Q: What does MACE-MPA-0 (machine-learned potential) give for GdNiBi (F-43m)?
A: The bulk modulus B is 93 GPa.

Task: estimate the DFT-PBE result for InGa3Sb4 (Pmm2).
Answer: lowest optical phonon frequency at Γ (imaginary shown as negative) 41.88 1/cm

Q: What does DFT-PBE give for PbCdSSe (P3m1) (uniaxial strain ∥ [11-20]: -0.5%) (remark: doubtful)?
A: The electron effective mass m* is 0.28 m_e.

Q: What does DFT-r2SCAN give for ScAl3N4 (Cm)?
A: The ⟨d_NN⟩ (Sc site, 4-fold coordination) is 2.045 Å.